Simulation summary

Within r²SCAN, indium monosulfide (I4/mmm) is found to have an electronic permittivity of 11.31, a lowest optical vibration at Γ of -32 cm⁻¹ and a highest vibration at Γ, with the longitudinal shift of 300 cm⁻¹. Within HSE06, on the structure from r2SCAN+rVV10, LiNa2SbSe3 (P213) is found to have an electronic permittivity in HSE06 of 5.79.